Calculated properties

Within r²SCAN+rVV10, the reaction O-H* + MoCl5 → O-MoCl4* + HCl at a full inhibitor layer of 1-octanethiol (bound by OctSH + OH* → C8H17S* + H2O; 4.5 per nm²), less one molecule per cell, on a-Al2O3 (7.2 OH/nm²) (1.11 nm² cell) (remark: not checked against measurements; one patch of a glass that a learned potential made; the slab has a lower form) is found to have an E(separated products) − E(separated reactants) of 0.85 eV. Within r²SCAN+rVV10, the reaction [CH3S]* + Mo(CO)6 → [CH3S]Mo(CO)5* + CO at a full inhibitor layer of methanethiol (bound by MeSH → CH3S* + ½ H2; 7.8 per nm²), less one molecule per cell, on bare Mo(110) (1.54 nm² cell) (remark: not checked against measurements) is found to have an energy of the adsorbed products relative to the separated reactants of -0.04 eV. Within HSE06-D3(BJ)//r²SCAN+rVV10, the reaction CF3C2H4SH → C3H4F3S* + H* (by S-H scission, opening one of the surface's Si-O bonds) on methylated amorphous SiO2 as a model for SiOCH, with 2.8 Si–CH3 nm⁻² and 1.4 OH nm⁻² (1.45 nm² cell) (remark: not checked against measurements; one patch of a glass that a learned potential made; the slab may have a lower form) is found to have an energy of the adsorbed products relative to the separated reactants of 0.19 eV. The reaction Si-CH3 + CH3OH → Si-OCH3 + CH4 of one molecule with one Si-CH3 bond in a-SiCN:H with 39 at.% H (modeled as Si36N22C28H54) (mean over 3 typical bonds) was studied in r²SCAN+rVV10 (remark: this method missed its lab check on reaction energies; the glass is a bond-switching model), where its net reaction energy (zero at infinitely separated molecule and glass, byproduct evolved as free gas, exothermic negative) equals -1.35 eV. Within RPBE//rev-vdW-DF2, cyclo[CCH(O)CH2CH2CHCHCH2CH2]_ad + O_ad → cyclo[CCH(O)CH2CH2CCHCH2CH2]_ad + OH_ad on the (111) surface of Ir (remark: not checked against measurements) is found to have a ΔEr (each adsorbed species calculated separately) of -0.31 eV. the formation of CH3C(CH2)CH3* and H* from CH3C(CH3)CH3* on the Mo/N-terminated β-Mo2N(001) slab was studied in rev-vdW-DF2 (remark: not checked against measurements), where its ΔEr (each adsorbed species calculated separately) equals -0.38 eV. the reaction Ni(CH2CHCH2)2* → Ni(CH2CHCH2)* + CH2CHCH2* on Ni(111) was studied in rev-vdW-DF2 (remark: this method puts whole depositions too far uphill), where its ΔEr (each adsorbed species calculated separately) equals -0.16 eV. Within r²SCAN+rVV10//rev-vdW-DF2, the reaction AlHF* → AlF* + H* on Al/Co-terminated CoAl(110) (remark: this method puts whole depositions too far uphill; the slab's lower magnetic state isn't used) is found to have a ΔEr (each adsorbed species calculated separately) of -0.13 eV. Within rev-vdW-DF2//r²SCAN+rVV10, the reaction PhSH → SPh* + H* (by S-H scission, on the surface's metal atoms; PhSH = benzenethiol) on bare (100) face of TiN (1.16 nm² cell) (remark: not checked against measurements) is found to have a reaction energy from the separated reactants to the adsorbed products, with the surface annealed of -1.65 eV. SiF3I* dissociation to SiF3* + I* on Si-terminated IrSi(011) (cell axes ordered b < a < c) was studied in optB88-vdW//rev-vdW-DF2 (remark: not checked against measurements), where its ΔEr (each adsorbed species calculated separately) equals -1.61 eV. the reaction W((CH3)3CN)2(CH3NCH2)(N(CH3)2)* → W((CH3)3CN)2(N(CH3)2)* + CH3NCH2* on W(110) was studied in rev-vdW-DF2 (remark: this method puts whole depositions too far uphill), where its ΔEr (each adsorbed species calculated separately) equals -0.83 eV. Within HSE06-D3(BJ)//r²SCAN+rVV10, the reaction [C4H9S]* + HfI4 → I* + [C4H9S]HfI3 at a full inhibitor layer of butanethiol (bound by BuSH + OH* → C4H9S* + H2O; 3.3 per nm²), less one molecule per cell, on a-HfO2 (6.7 OH/nm²) (1.19 nm² cell) (remark: not checked against measurements; one patch of a glass that a learned potential made) is found to have an E(separated products) − E(separated reactants) of 0.23 eV. the reaction Zn(Me-amd)* → Zn* + Me-amd* on Ru(0001) (Me-amd: N,N'-dimethylacetamidinate) was studied in r²SCAN+rVV10//rev-vdW-DF2 (remark: this method puts whole depositions too far uphill), where its ΔEr (each adsorbed species calculated separately) equals -0.37 eV. The reaction SiH2(g) → SiH2* (addition to dangling bonds; the Si atom bridges the two sites) at the two atoms of one dimer (bare Ge and bare Ge) on otherwise H-terminated Si(001)-(2×1) (2.36 nm² cell) was studied in HSE06-D3(BJ)//r²SCAN+rVV10 (remark: not checked against measurements; a structure isn't fully relaxed), where its reaction energy at the most stable site found, from separated reactants to product equals -3.41 eV. the reaction SiI3N(C(CH3)(NCH(CH3)2))(CH(CH3)2)* → iPr-amd* + SiI3* on Ni/Si-terminated NiSi(111) (iPr-amd: N,N'-diisopropylacetamidinate) was studied in r²SCAN+rVV10//rev-vdW-DF2 (remark: not checked against measurements; a lower, chelated state may have been missed), where its ΔEr (each adsorbed species calculated separately) equals -2.67 eV. Within r²SCAN+rVV10//rev-vdW-DF2, the reaction Al(C2H5)(Cp)* → Al(Cp)* + C2H5* on Al-terminated Al3Ti(110) (remark: this method puts whole depositions too far uphill) is found to have a ΔEr (each adsorbed species calculated separately) of -0.05 eV.